r2SCAN meta-GGA gives α-Na2MgPb a Na RMS displacement per axis at 0 K of 0.079 angstrom, a Mg RMS displacement per axis at 0 K of 0.069 angstrom and a Pb RMS displacement per axis at 0 K of 0.039 angstrom.